ZrNiSi3 (P2/m) by MACE-MPA-0 (machine-learned potential) => isotropic shear modulus μ (Hill approximation) 84.20 GPa, Young's modulus E in the Hill approximation 210.6 GPa, νH 0.251, longitudinal wave speed cL in a polycrystal 7.056 km/s, transverse sound velocity vt of the polycrystalline aggregate 4.071 km/s, elastic-constant Debye temperature TD 542.0 K
tetragonal Ta4RhSn intermetallic (#97) by MACE-MPA-0 (machine-learned potential) => isotropic shear modulus μ (Hill approximation) 43.07 GPa, Young's modulus E in the Hill approximation 121.5 GPa, elastic modulus C11 290.3 GPa, elastic modulus C12 208.7 GPa, elastic modulus C13 169.0 GPa, elastic modulus C33 352.8 GPa
orthorhombic vanadium indium carbide (V5InC2) (#71) by PET-OMat-S (machine-learned potential) => isotropic shear modulus μ (Hill approximation) 74.70 GPa, Young's modulus E in the Hill approximation 196.2 GPa, νH 0.313, longitudinal wave speed cL in a polycrystal 6.435 km/s, transverse sound velocity vt of the polycrystalline aggregate 3.355 km/s, elastic-constant Debye temperature TD 484.0 K
cubic stannic sulfide (#227) by r2SCAN meta-GGA => isotropic shear modulus μ (Hill approximation) 29.85 GPa, Young's modulus E in the Hill approximation 73.41 GPa, elastic modulus C11 72.28 GPa, elastic modulus C12 31.73 GPa, elastic modulus C44 38.69 GPa
monoclinic Pb3GeSe4 (#12) by rVV10 => isotropic shear modulus μ (Hill approximation) 13.20 GPa, Young's modulus E in the Hill approximation 34.03 GPa, highest Gamma-point phonon wavenumber of the calculated cell 203.0 cm⁻¹, relative energy E_rel (reference: Pm ordering) -2.865 meV atom⁻¹, νH 0.289
Yb2H3Br (P-3m1) by SevenNet-0 (machine-learned potential) => isotropic shear modulus μ (Hill approximation) 27.01 GPa, Young's modulus E in the Hill approximation 65.45 GPa, elastic modulus C11 67.31 GPa, elastic modulus C12 22.92 GPa, elastic modulus C13 16.05 GPa, elastic modulus C33 97.94 GPa
Ni3Co4Ga (P4/mmm) by PET-OMat-S (machine-learned potential) => isotropic shear modulus μ (Hill approximation) 70.72 GPa, Young's modulus E in the Hill approximation 187.2 GPa, elastic modulus C11 298.5 GPa, elastic modulus C12 99.79 GPa, elastic modulus C13 140.0 GPa, elastic modulus C33 233.7 GPa
monoclinic Cd4HgS4Te (#8) by Stillinger-Weber (force field) => isotropic shear modulus μ (Hill approximation) 32.45 GPa, Young's modulus E in the Hill approximation 81.98 GPa, νH 0.263, longitudinal wave speed cL in a polycrystal 4.213 km/s, transverse sound velocity vt of the polycrystalline aggregate 2.389 km/s, elastic-constant Debye temperature TD 265.4 K
tetragonal LaPt2Al2 intermetallic (#129) by SevenNet-0 (machine-learned potential) => isotropic shear modulus μ (Hill approximation) 12.78 GPa, Young's modulus E in the Hill approximation 36.78 GPa, elastic modulus C11 121.4 GPa, elastic modulus C12 81.39 GPa, elastic modulus C13 98.51 GPa, elastic modulus C33 111.0 GPa
cubic CuAl intermetallic (#221), on the lattice of NiAl by PET-OMat-S (machine-learned potential) => isotropic shear modulus μ (Hill approximation) 36.59 GPa, Young's modulus E in the Hill approximation 103.0 GPa, elastic modulus C11 193.3 GPa, elastic modulus C12 182.3 GPa, elastic modulus C44 97.02 GPa, νH 0.408; vs experiment: unstrained CuAl (body-centred orthorhombic): Young's modulus = 138 GPa
tetragonal NbRhAuZn intermetallic (#119) by PET-OMat-S (machine-learned potential) => isotropic shear modulus μ (Hill approximation) 43.22 GPa, Young's modulus E in the Hill approximation 119.1 GPa, elastic modulus C11 183.2 GPa, elastic modulus C12 153.1 GPa, elastic modulus C13 136.9 GPa, elastic modulus C33 259.9 GPa
hexagonal Ta3Zr3VBi2 intermetallic (#189) by PET-OMat-S (machine-learned potential) => isotropic shear modulus μ (Hill approximation) 32.09 GPa, Young's modulus E in the Hill approximation 87.75 GPa, elastic modulus C11 154.4 GPa, elastic modulus C12 107.4 GPa, elastic modulus C13 97.10 GPa, elastic modulus C33 110.2 GPa
tetragonal cadmium zinc telluride (Cd3Zn2Te5) (#119) by Stillinger-Weber (force field) => isotropic shear modulus μ (Hill approximation) 19.85 GPa, Young's modulus E in the Hill approximation 52.14 GPa, elastic modulus C11 80.04 GPa, elastic modulus C12 27.42 GPa, elastic modulus C13 34.80 GPa, elastic modulus C33 65.93 GPa
monoclinic Y3Zn4Al2 intermetallic (#12) by PET-OMat-S (machine-learned potential) => isotropic shear modulus μ (Hill approximation) 47.37 GPa, Young's modulus E in the Hill approximation 115.8 GPa, νH 0.223, longitudinal wave speed cL in a polycrystal 5.055 km/s, transverse sound velocity vt of the polycrystalline aggregate 3.020 km/s, elastic-constant Debye temperature TD 362.5 K
tetragonal barium lithium orthosilicate (#121) by rigid-ion Morse (force field) => isotropic shear modulus μ (Hill approximation) 36.66 GPa, Young's modulus E in the Hill approximation 95.68 GPa, elastic modulus C11 134.8 GPa, elastic modulus C12 82.09 GPa, elastic modulus C13 44.56 GPa, elastic modulus C33 129.3 GPa
hexagonal copper tin antimonide (Cu2SnSb) (#187) by PET-OMat-S (machine-learned potential) => isotropic shear modulus μ (Hill approximation) 25.37 GPa, Young's modulus E in the Hill approximation 68.32 GPa, elastic modulus C11 101.3 GPa, elastic modulus C12 63.63 GPa, elastic modulus C13 56.54 GPa, elastic modulus C33 113.1 GPa